Calculated properties

* Mg3S2Se (space group I-4m2): DFT (PBEsol) computed band gap 2.86 eV
* GeBiSbTe4, 2D sheet: PBE+rVV10L (remark: doubtful) ionisation energy 5.11 eV
* Ge2SSe, sheet, +4% uniaxial strain along a shortest lattice vector: DFT (LDA) ionisation energy 4.75 eV
* La<sub>2</sub>CoAlO<sub>6</sub> (space group P4/mmm, #123): DFT (PBEsol) volume 10.7 Å³ per atom